Calculated properties

r²SCAN+rVV10//rev-vdW-DF2 predicts that the reaction N2H4* → 2 NH2* on Ru(0001) precovered with 1.3 dmbd per nm² (1.59 nm² cell, dmbd: 2,3-dimethylbutadiene) (remark: not checked against measurements) has a reaction energy (each species adsorbed separately) of -1.77 eV.
rev-vdW-DF2 predicts that cyclo[CH2CH2CH2CHCH] adsorbed on an Al/Cu-terminated η2-CuAl(001) slab (axes b < c < a) has a shortest bond from adsorbate C to surface Al of 2.02 Å and a longest C-C bond length within the adsorbate of 1.57 Å.
PBEsol ΔSCF on HSE06 geometries predicts that an O atom (bonded to 2 Si at 1.61 to 1.65 Å with an angle of 148°; 2.2 Å from the defect's centre; 1.1 Å into the amorphous SiO2 from the Si/SiO2 interface at the channel's upper face) at an O vacancy (charge 0; 0.1 Å into the amorphous SiO2 from the Si/SiO2 interface at the channel's upper face) in a stack of Hf0.5Zr0.5O2/SiO2 on a (001)-oriented silicon substrate (remark: atoms' shifts narrowly missed their lab check; one small model of the interface) has a core-level O 1s binding-energy shift (relative to the mean line inside the amorphous SiO2 on the channel's upper face without the defect) of -0.61 eV, an initial-state part of the O 1s shift (relative to the mean line inside the amorphous SiO2 on the channel's upper face without the defect) of 0.04 eV and a final-state (screening) part of the O 1s shift (relative to the mean line inside the amorphous SiO2 on the channel's upper face without the defect) of -0.65 eV.
HSE gives Hf on Al's site next to Si on Al's site in wurtzite AlN (P63mc) (charge +1, spin 1/2, about C1 symmetry, nucleus: Al with 4 N at 1.87 to 1.95 Å, 3.26 Å from the atom with the most spin) (remark: sensitive to the k-mesh; rough, as it's sensitive to the k-mesh; the isotropic part lacks core polarization) an isotropic ²⁷Al hyperfine coupling a of 13.5 MHz and an axial ²⁷Al hyperfine coupling b (A∥ = a + 2b) of 1.25 MHz.